DFT results

A (11-20) slab of PdRuSi4 [R-3m] (8.1 Å slab) was studied in DFT-PBE, where its mean nearest-neighbor separation equals 2.433 angstrom, its vertical distance between the film's topmost and bottommost nuclei equals 6.353 angstrom and its minimum atomic pair distance r_min equals 2.364 angstrom.

Within DFT-PBEsol, a (100) slab of trirutile zinc antimonate (4.7 Å slab) is found to have a CBM depth below vacuum of 6.15 eV.

Within rev-vdW-DF2, a neutral W-on-Mo antisite (site 2 of 2) in NbWMo2S8 [Pmm2] (24-atom cell, from the pure elements) is found to have a defect formation energy of 0.03 eV.

Within DFT-PBE, V_Sc (q = 0) in C15 Ir2Sc (periodic cell with 24 atoms) is found to have an electronic DOS in a window of about ±0.4 eV centered on the Fermi energy of 0.778 states/eV per atom.

Within DFT-PBEsol, a (100) slab of TiGeSi [C2/c] (6.4 Å slab) is found to have a mean nearest-neighbor separation of 2.553 angstrom, a vertical distance between the film's topmost and bottommost nuclei of 4.498 angstrom and a minimum atomic pair distance r_min of 2.512 angstrom.

A (100) slab of Al2InSc2N5 [C2/m] (13.2 Å slab) was studied in SevenNet-l3i5 (machine-learned potential), where its specific surface energy equals 2.11 J/m².

Within r2SCAN+D3(BJ), a (001) slab of Ca2CuO3 (dicalcium cuprate) [Immm] (18.1 Å slab) (remark: doubtful) is found to have an electronic DOS in a window of about ±0.2 eV centered on the Fermi energy of 0.111 states/eV per atom.

CdBaPF [P4/nmm] was studied in SevenNet-l3i5 (machine-learned potential), where its formation energy from the elements equals -1.84 eV per atom.

A (010) slab of PdPtSe4 [P2_1/c] (11.8 Å slab) was studied in DFT-HSE06, where its computed Eg (direct) equals 0.972 eV.

Within DFT-HSE06, a nanosheet of Pt3Se5S (remark: doubtful) is found to have an ionization potential (IP) of 6.36 eV.

AlGaInP3 [P3m1] was studied in DFT-r2SCAN, where its me* equals 0.16 m0.

Within DFT-PBE, Ge_Al in AlBiIn3Sb3 [R3m] (1 out of 4) is found to have a unit-cell parameter a of 4.674 angstrom, a unit-cell edge length c of 45.60 angstrom, an average bond length at the dopant site (4 nearest neighbors) of 2.824 angstrom and a change in cell volume per atom of 0.650 %.

Sb4SSe2Te3 [Cm] was studied in PET-MAD-S 1.6+D3(BJ) (machine-learned potential), where its minimum optical phonon frequency ω_min at the Γ point (imaginary modes negative) equals 41.93 cm-1.

Al3ScGa4P8 [Fmm2] was studied in DFT-PBEsol, where its formation energy from the elements equals -0.50 eV per atom.

Within DFT-PBE, Sn3TiBa4O12 [Im-3m] is found to have a mass density of 6.653 g cm⁻³, a mean nearest-neighbor separation of 2.227 angstrom, a unit-cell parameter a of 8.300 angstrom, an avg. distance from Ti to its 3 NNs of 2.018 angstrom and an avg. distance from Sn to its 3 NNs of 2.075 angstrom.

Within DFT-PBEsol, Pb2SeSO6 [Pm] is found to have an εs of 34.9.